[r2SCAN meta-GGA] YRhGe2 in #71: elastic stiffness constant C11 = 202 GPa, elastic stiffness constant C12 = 57.3 GPa, elastic stiffness constant C13 = 98.4 GPa, elastic stiffness constant C22 = 247 GPa, elastic stiffness constant C23 = 78.4 GPa, elastic stiffness constant C33 = 182 GPa
[r2SCAN meta-GGA] BiAuO2 in #11: elastic stiffness constant C44 = 24.3 GPa, elastic stiffness constant C55 = 21.8 GPa, elastic stiffness constant C66 = 18.8 GPa, elastic stiffness constant C15 = 18.8 GPa, elastic stiffness constant C25 = -2.9 GPa, elastic stiffness constant C35 = -7.9 GPa